{"compound": "w-AlN", "system": "Li–S defect pair (Li_Al–S_N), charge 0, spin 1/2, about Cs symmetry, nucleus: N with 4 Al at 1.89 to 1.90 Å, 2.87 Å from the atom with the most spin, mean of 2 alike", "method": "HSE06", "nitrogen-14 hyperfine interaction tensor eigenvalue closest to zero [MHz]": 1.21, "¹⁴N principal hyperfine coupling constant (middle by magnitude) [MHz]": 1.26, "A(¹⁴N) principal value (largest in magnitude) [MHz]": 9.66, "part of the ¹⁴N hyperfine constant a_iso due to core-electron spin polarization [MHz]": -2.62}
{"compound": "alpha-GaN", "system": "substitutional Ca on the Ga site (Ca_Ga), charge 0, spin 1/2, about Cs symmetry, nucleus: N with 3 Ga at 1.96 to 1.98 Å and 1 Ca at 2.26 Å, with the most spin", "method": "HSE06", "nitrogen-14 hyperfine interaction tensor eigenvalue closest to zero [MHz]": -8.03, "¹⁴N principal hyperfine coupling constant (middle by magnitude) [MHz]": -8.08, "A(¹⁴N) principal value (largest in magnitude) [MHz]": 100, "part of the ¹⁴N hyperfine constant a_iso due to core-electron spin polarization [MHz]": -36.7}